Computed values

Calculations on an O atom (bonded to 1 In and 2 Ga at 1.87 to 2.09 Å) in In-Ga-Zn oxide (amorphous, 1:1:2 metal atomic ratio) (defect-free, quenched sample 3) with HSE06 on r²SCAN geometries (remark: such values missed their lab check; a learned potential made the glass) yield a nuclear quadrupole coupling constant C_Q of ¹⁷O of 3.96 MHz. With DFT (r2SCAN), we obtain for the 60 In atoms in In-Ga-Zn oxide (amorphous, 10:1:1 metal atomic ratio) (defect-free, quenched sample 2) (remark: not checked against measurements; a learned potential made the glass) a mean In 1s core-level binding-energy shift in the initial-state approximation for the 29 sites bonded to 5 O, with respect to the mean of all In sites of 0.08 eV and a mean In 1s core-level binding-energy shift in the initial-state approximation for the 28 sites bonded to 6 O, with respect to the mean of all In sites of -0.13 eV. With optB88-vdW//rev-vdW-DF2, we obtain for the reaction MoO2(NH2)* → MoO2* + NH2* on Mo/N-terminated β-Mo2N(001) (remark: the same calculation in rev-vdW-DF2 missed its lab check) a reaction barrier measured from the adsorbed reactant of 0.63 eV. With HISS, we obtain for nitrogen incorporated in place of oxygen in the amorphous InGaZnO₄ network (at an O site originally bonded to In at 2.06 Å, Zn at 2.16 Å, In at 2.21 Å, In at 2.24 Å, Fermi level at the conduction band minimum, against ½N2 and ½O2) (remark: a learned potential made the glass; not checked against measurements, and a related check on crystals missed; one site in one model) a charged-state formation energy (q = +1) of 7.07 eV. With DFT-PBEsol, we obtain for magnesium-doped ZrO₂ in the polar Pca2_1 phase, Mg on 3.12% of cation sites with compensating V_O on 1.56% of O sites ((111) film at -2% biaxial strain, one quasi-random Zr31MgO63 cell, uniform polarization reversal with oxygen crossing the cation planes, through Pbcm) (remark: not checked against measurements) a polarization switching barrier of 116.9 meV per formula unit, an energy difference between the reversed and initial states at fixed dopant positions of 0.2 meV per formula unit and a spontaneous polarization Ps (half the switched charge along c) of 64.1 μC cm⁻². With LDA on r²SCAN+rVV10 geometries, we obtain for the short-circuited Pt/PbZr₀.₅Ti₀.₅O₃/Pt heterostructure (tetragonal P4mm film, all layers (001)-oriented) (17 cation planes thick, ending in PbO, ordered alloy, fcc Pt strained to fit the film, abrupt single-domain model) (remark: the same calculation in HSE06 missed its lab check) a Φn (P pointing away from the interface) of 1.61 eV, an electron SBH at the interface on the head side of the polarization vector of 1.15 eV, a hole barrier Φh at the interface with negative bound polarization charge of 0.73 eV and a hole Schottky barrier height with polarization pointing toward the interface of 1.19 eV. With harmonic transition-state theory on rev-vdW-DF2, we obtain for the reaction HCOOH* → COOH* + H* on Ru(10-15) (remark: this method missed its lab check on barriers; the saddle is mainly another motion than the bond's breaking) a 200 °C forward rate constant, log10(k/s⁻¹) of 11.6, a 300 °C forward rate constant, log10(k/s⁻¹) of 11.9, a 400 °C forward rate constant, log10(k/s⁻¹) of 12.1, a log10 kb (s⁻¹ per site, unit coverages) at 300 °C of 5.8 and a log10 of the probability of reaction per surface impingement from the gas at 300 °C of 0.0. Calculations on a substrate-free layer, 1.75 nm thick, parallel to the (100) plane of CoSi (No. 198) (32 atomic layers, both faces Co/Si-terminated and cut 1.32 Å above the next Co/Si layer) with DFT (r2SCAN) (remark: magnetic here, unlike the bulk, perhaps spuriously) yield a relaxed interlayer distance between layers 1 and 2 from the top of 0.153 Å, a relaxed interlayer distance between layers 2 and 3 from the top of 1.198 Å and an optimized spacing between atomic layers 3 and 4 counted from the top surface (negative since the layers have crossed) of -0.091 Å. Calculations on Mo(CO)6 adsorbed on a full inhibitor layer of 1,2,4-triazole (bound by triazole + OH* → C2H2N3* + H2O; 3.4 per nm²), less one molecule per cell, on amorphous SiO2 with 4.1 OH per nm² (1.45 nm² cell) with HSE06-D3(BJ)//r²SCAN+rVV10 (remark: not checked against measurements; one patch of a glass that a learned potential made; the slab has a lower form) yield a molecular E_ads, negative for exothermic adsorption of -0.73 eV. Calculations on an oxygen vacancy in an O-excess (5.6 nm⁻²) stack of monoclinic HfO₂(010) between Mo(110) electrodes (9.9 Å from the electrode's outer plane at interface 2, in the monoclinic HfO2, at a site bonded to 3 Hf, 9.4×10¹³ per cm²) with DFT (r2SCAN) (remark: one site in one model; not checked against measurements) yield a formation energy at the Fermi energy of the electrode, using the O₂ molecule as the chemical potential reference of 6.86 eV, an O scavenging energy with the electrode interior taking up this site's O interstitially (negative = energy gain) of 6.01 eV and a segregation energy of this site's O to the nearer interface (negative = segregation favored) of 2.87 eV. Calculations on the reaction In* + 3 F* + 2 CH4(g) → In vacancy + InF(CH3)2(g) + 2 HF(g) at a top In atom (originally bonded to 3 O and 3 F) on fluorinated In₂O₃(111) surface of the bixbyite phase at a F coverage of 3.4 nm⁻² (1.78 nm² cell) with RPBE//r²SCAN+rVV10 (remark: r2SCAN+rVV10 missed its lab check on which materials etch) yield an energy of the overall reaction per atom removed of 5.18 eV. Calculations on Si on N's site in wurtzite GaN (P63mc) (net spin 0 μB at charge +3 and 1 μB at charge +2) with HISS (remark: it has rearranged away from the named sites; one charge is never the lowest (negative U); the same atoms are lower as another defect; such values missed their lab check) yield a reorganization energy in charge state +3, from the optimized geometry of charge state +2 of 0.68 eV, an electron–phonon coupling strength (Huang–Rhys factor) in charge state +3, from the geometry of charge state +2 of 22, an effective phonon energy ħΩ in charge state +3, along the +3/+2 configuration coordinate of 26 meV, a reorganization energy in charge state +2, from the optimized geometry of charge state +3 of 0.70 eV, an electron–phonon coupling strength (Huang–Rhys factor) in charge state +2, from the geometry of charge state +3 of 22 and an effective phonon energy ħΩ in charge state +2, along the +3/+2 configuration coordinate of 26 meV. Calculations on the reaction CHC* → C2* + H* on Al/Co-terminated CoAl(110) with harmonic transition-state theory on rev-vdW-DF2 (remark: this method missed its lab check on barriers) yield a 200 °C forward rate constant, log10(k/s⁻¹) of 0.7, a 300 °C forward rate constant, log10(k/s⁻¹) of 2.9 and a 400 °C forward rate constant, log10(k/s⁻¹) of 4.5. Calculations on a complex of a Zr-on-Al substitution and H in an interstitial position in corundum (Al₂O₃) (charge 0, C3 symmetry, local vibrational mode: the highest of 2, mainly a stretch of Zr-H) with DFT (r2SCAN) yield a deuterium isotopic shift Δν in the harmonic approximation (D substituted for the defect H) of -663.4 cm-1 and a ratio of harmonic wavenumbers before and after replacing the H atom in the defect with deuterium of 1.403. With DFT (r2SCAN), we obtain for barium-doped HfO₂ in the polar Pca2_1 phase, Ba on 3.12% of cation sites with compensating V_O on 1.56% of O sites ((111) film at +1% biaxial strain, one quasi-random Hf31BaO63 cell, uniform polarization reversal with the polar and spacer layers swapping roles) (remark: the same calculation in r2SCAN+rVV10 missed its lab check; real films switch at far lower fields) an intrinsic coercive field from max. dE/dP along the path, forward switching of 11.5 MV/cm and an intrinsic coercive field from the maximum slope of the switching path, backward of 9.6 MV/cm. With rev-vdW-DF2, we obtain for SiHF₃ adsorbate on the silicon-terminated (112) face of tetragonal-phase MoSi₂ (remark: this method missed its lab check) a surface binding energy of the adsorbate, Eb (negative if bound) of -0.23 eV and a formation energy referenced to gas-phase HF, SiH₄ and H₂ of -4.14 eV. With LAK + Boltzmann transport, we obtain for fcc Ir(111) under a thin melt-quenched Ru layer (layer of 31 atoms per nm², mean of 2 samples, 102 Å² surface cell) (remark: the same calculation in r2SCAN missed its lab check; a learned potential made the layer; so thin a layer can crystallize, which makes the result depend on the cell) a degree of diffuse electron scattering, 1 - p (0 when purely specular) of 0.470 and a Δρ·d per surface, thick-film limit of 2.78 μΩ cm nm. With DFT (LDA), we obtain for AlN (wurtzite), Mg content 8.33% and Ge content 8.33% of cation sites (stress-free, one quasi-random Al40Mg4Ge4N48 cell) a static relative permittivity εr normal to c at constant strain of 8.32 and a κ33 (static, fixed strain) of 9.78. Calculations on the reaction [C4H9S]* + Ru(tmm)(CO)3 → [C4H9S]Ru(tmm)(CO)2* + CO (Ru(tmm)(CO)3 = tricarbonyl(trimethylenemethane)ruthenium) at a full inhibitor layer of butanethiol (bound by BuSH + OH* → C4H9S* + H2O; 3.3 per nm²) on amorphous HfO2 with 6.7 OH per nm² (1.19 nm² cell, gas at 10 Pa) with transition-state theory on ωB97M-V//r²SCAN+rVV10 (remark: not checked against measurements; an unconfirmed saddle; one patch of a glass that a learned potential made; with estimated vibrations) yield a log10 of net reaction events per site per second at 150 °C, disregarding competing reactions of -10.8, a log10 of net reaction events per site per second at 250 °C, disregarding competing reactions of -8.7 and a log10 of net reaction events per site per second at 350 °C, disregarding competing reactions of -7.3. Calculations on gaseous Fe(CO)4(NH3) (name: amminetetracarbonyliron) with ωB97M-V//ωB97X-D3(BJ) yield an iron 3d content of the orbital vacated by vertical electron removal of 61 %, a carbon 2p content of the orbital vacated by vertical electron removal of 19 %, an oxygen 2p content of the orbital vacated by vertical electron removal of 13 %, a carbon 2s content of the orbital vacated by vertical electron removal of 4 % and a r.m.s. radius of the orbital that loses an electron on vertical ionisation of 1.5 Å. With transition-state theory on r²SCAN+rVV10, we obtain for the reaction P-O + NH3 → P-NH2 + H-O of one molecule with one P-O bond in phosphosilicate glass with one P to eight Si (modelled as Si32P4O74) (at one 1.56 Å bond picked as typical, with the attacked P bonded to 4 O, and the leaving O to 1 P and 1 Si at an angle of 143° to the bond) (remark: not checked against measurements; the glass is a bond-switching model; other bonds change too; may be several orders of magnitude too high; the highest of 2 saddles; the H passes by way of another atom; a higher saddle may lie on the way; no tunnelling or back reaction) a log10(r/s⁻¹) for the per-bond rate r at 25 °C and an equilibrium gas pressure of 1 bar of -20.1. With DFT (r2SCAN), we obtain for tin in place of an copper atom in amorphous Cu₅₀Ta₅₀ (mean over sites) (remark: a learned potential made the glass) a Bader charge of Sn of -0.33 e, a QTAIM atomic volume of Sn of 19.0 Å3, an on-site magnetic moment of Sn of 0.0 Bohr magnetons and a nearest-neighbor distance of Sn of 2.51 Å. With r²SCAN+rVV10 on rescaled rev-vdW-DF2 geometries, we obtain for Br substituting for one Si atom at a depth of 5.1 Å in Si-terminated PtSi(011) (axes b < a < c) (remark: the same calculation in rev-vdW-DF2 missed its lab check on pure metals) a substitution energy of Br for Si (Br referenced to gas-phase HBr minus ½ H₂, Si to solid Si) of 3.46 eV. With DFT (r2SCAN), we obtain for Ge (Fd-3m) doped with 1.56 at.% substitutional Sb (6.8×10²⁰ cm⁻³) (periodic array of neutral dopants, at the undoped r2SCAN lattice, no spin-orbit coupling, conduction band edge taken at L) (remark: not checked against measurements; the sampled k-points may miss some valleys) a Fermi level position above the CBM (pristine host, same electron density, compensating jellium) of 0.410 eV.